Computed values

DFT-LDA run on C4H12Br4FeAs (F-43m), at 3 GPa finished: CBM effective mass = 6.78 m₀
r²SCAN run on monoclinic Ge1 N8 Si4 Sn1 (Pm) finished: CBM effective mass = 0.44 m₀
WC run on triclinic Ag1 Au1 Ba1 Se1 Si1 Te3 (P1) finished: CBM effective mass = 0.40 m₀
r²SCAN+rVV10 run on β-tin(II) selenide, (001) in-plane biaxial strain of -3% (remark: doubtful: the gap is so narrow that the bands may be inverted) finished: CBM effective mass = 0.17 m₀
OFR2 run on monoclinic C3H5ClN2O (P21/c) finished: CBM effective mass = 2.34 m₀
MVS run on cubic KNbO3 (potassium niobium oxide) (Pm-3m), under 16 GPa finished: CBM effective mass = 0.40 m₀
r²SCAN run on Mg2Zn2SeTe3 (P-4m2) finished: CBM effective mass = 0.18 m₀
r²SCAN run on rhombohedral Hf1 S7 Se1 Sn3 (R3m), (0001) in-plane biaxial strain of -2.4% finished: CBM effective mass = 0.39 m₀